| formula | symmetry | system | functional | remark | result |
|---|---|---|---|---|---|
| 4H-carborundum | P6₃mc, No. 186 | defect pair of a nitrogen interstitial and a titanium-on-silicon substitution, 4H polytype, charge 0, spin 1/2, on the quasi-cubic site of Si, about Cs symmetry, nucleus: C with 1 N at 1.34 Å, 2 Si at 1.85 Å and 1 Ti at 2.05 Å, 1.34 Å from the atom with the most spin | DD-PBE0 on HSE06 geometries | - | isotropic ¹³C hyperfine coupling a -14.3 MHz; axial ¹³C hyperfine coupling b (A∥ = a + 2b) 16.1 MHz; net spin on the atom (in its Voronoi cell) 0.146 electrons |
| diamond (carbon) | - | substitutional chromium impurity, charge 0, spin 1, about Td symmetry, nucleus: C with 4 C at 1.50 to 1.56 Å, 2.57 Å from the atom with the most spin, mean of 12 alike | r²SCAN on HSE06 geometries | in a test radical the isotropic part was over 25% off the all-electron value | isotropic ¹³C hyperfine coupling a 15.5 MHz; axial ¹³C hyperfine coupling b (A∥ = a + 2b) 1.64 MHz |